DFT results

TiGeSi in Cmcm, (010) surface, slab: large | r²SCAN | adsorption energy of H by r2SCAN -0.01 eV | adsorption energy of Cl by r2SCAN -0.90 eV | adsorption energy of H less that of Cl by r2SCAN 0.89 eV
BaRuRhGe2 (001) in I-4m2, no. 119, slab: large | r²SCAN | adsorption energy of H by r2SCAN -0.03 eV | adsorption energy of CO by r2SCAN -1.01 eV | adsorption energy of H less that of CO by r2SCAN 0.99 eV
Mo3GaSi5 (010) in Fdd2, no. 43 | r²SCAN | adsorption energy of H by r2SCAN -0.29 eV
CsPd3S4 (0001) in P6/mmm, no. 191, slab: large | r²SCAN | adsorption energy of H by r2SCAN -0.05 eV | adsorption energy of S by r2SCAN 0.66 eV | adsorption energy of H less that of S by r2SCAN -0.71 eV
Pd3AsP3Se2 in Pbcn, (100) surface | r²SCAN | adsorption energy of H by r2SCAN -0.62 eV
Cu9O2 (001) in Immm, no. 71, slab: large | r²SCAN | adsorption energy of H by r2SCAN -0.18 eV | adsorption energy of O by r2SCAN 1.97 eV | adsorption energy of H less that of O by r2SCAN -2.15 eV
Cu2Cd5 (112) in Ibam, no. 72, slab: large | r²SCAN | adsorption energy of H by r2SCAN -0.03 eV
BiCuS (001) in Pnma, no. 62, slab: large | r²SCAN (remark: relaxed again to an a axis 8% longer than its try's) | adsorption energy of H by r2SCAN -0.11 eV | adsorption energy of Cl by r2SCAN -0.98 eV | adsorption energy of H less that of Cl by r2SCAN 0.87 eV
TaPd24Cu2Zn10Al11 in P-3m1, slab: large | r²SCAN | adsorption energy of H by r2SCAN -0.45 eV | adsorption energy of N by r2SCAN -1.48 eV | adsorption energy of H less that of N by r2SCAN 1.03 eV
Fe3Co in P42/mmc, (101) surface | r²SCAN | adsorption energy of H by r2SCAN -0.74 eV | adsorption energy of N by r2SCAN -1.25 eV | adsorption energy of H less that of N by r2SCAN 0.51 eV
Cu27Pb2Sn24Bi4 in C2/m, (001) surface, slab: large | r²SCAN | adsorption energy of H by r2SCAN 0.45 eV
LaInPb5 (31-1) in Cm, no. 8, slab: large | r²SCAN | adsorption energy of H by r2SCAN 0.10 eV | adsorption energy of CO by r2SCAN -0.71 eV | adsorption energy of H less that of CO by r2SCAN 0.81 eV
CrOs2Ir4 in P63/mmc, (0001) surface, slab: large | r²SCAN | adsorption energy of H by r2SCAN -0.58 eV | adsorption energy of O by r2SCAN -0.34 eV | adsorption energy of H less that of O by r2SCAN -0.24 eV
Ti2ZnBi3 (001) in P-4m2, no. 115, slab: large | r²SCAN | adsorption energy of H by r2SCAN -0.21 eV | adsorption energy of CH3 by r2SCAN 0.94 eV | adsorption energy of H less that of CH3 by r2SCAN -1.15 eV
CoNi2Ga4 (110) in I4/mmm, no. 139, slab: large | r²SCAN | adsorption energy of H by r2SCAN -0.38 eV | adsorption energy of S by r2SCAN -1.54 eV | adsorption energy of H less that of S by r2SCAN 1.16 eV
NiPt2Bi3 (11-20) in P63/mmc, no. 194 | r²SCAN | adsorption energy of H by r2SCAN -0.37 eV | adsorption energy of S by r2SCAN -0.94 eV | adsorption energy of H less that of S by r2SCAN 0.57 eV